DFT results

TmPt2B (P6222) by r2SCAN meta-GGA => mean Bader charge (Tm) 1.81 e, mean Bader charge (Pt) -1.07 e, mean Bader charge (B) 0.33 e
Sc₃AuZn₂ (P3̄m1) by r2SCAN meta-GGA => mean Bader charge (Sc) 1.53 e, mean Bader charge (Au) -2.17 e, mean Bader charge (Zn) -1.21 e
Pd₂Pt₃Zn₃ (Immm) by r2SCAN meta-GGA => mean Bader charge (Pd) -0.14 e, mean Bader charge (Pt) -0.56 e, mean Bader charge (Zn) 0.66 e
Hf3Pd2N (Cmmm) by r2SCAN meta-GGA => mean Bader charge (Hf) 1.52 e, mean Bader charge (Pd) -1.29 e, mean Bader charge (N) -1.98 e
W₂(PO₄)₃ (R3̄) by r2SCAN+U => mean Bader charge (W) 2.88 e, mean Bader charge (P) 3.92 e, mean Bader charge (O) -1.46 e
Nb₃VB₇ (Cmcm) by r2SCAN meta-GGA => mean Bader charge (Nb) 1.38 e, mean Bader charge (V) 1.13 e, mean Bader charge (B) -0.75 e
RbTl2MoBr6 (P21/c) by r2SCAN+U+rVV10 => mean Bader charge (Rb) 0.85 e, mean Bader charge (Tl) 0.69 e, mean Bader charge (Mo) 1.56 e, mean Bader charge (Br) -0.63 e
La₂Ru₁₂P₇ (P6̄) by r2SCAN meta-GGA => mean Bader charge (La) 1.52 e, mean Bader charge (Ru) -0.05 e, mean Bader charge (P) -0.35 e
Bi₅O₂S₅ (C2/m) by r2SCAN meta-GGA => mean Bader charge (Bi) 1.44 e, mean Bader charge (O) -1.22 e, mean Bader charge (S) -0.95 e
Cs₄Pa₃USe₁₂ (Im3̄m) by r2SCAN+rVV10 => mean Bader charge (Cs) 0.81 e, mean Bader charge (Pa) 2.17 e, mean Bader charge (U) 2.01 e, mean Bader charge (Se) -0.98 e
La₅ScMg₂ (I4/mmm) by r2SCAN meta-GGA => mean Bader charge (La) 0.27 e, mean Bader charge (Sc) -0.36 e, mean Bader charge (Mg) -0.50 e
ordered ScGa₀.₅Al₁.₅ (Pmm2) by r2SCAN meta-GGA => mean Bader charge (Sc) 1.35 e, mean Bader charge (Ga) -1.83 e, mean Bader charge (Al) -0.29 e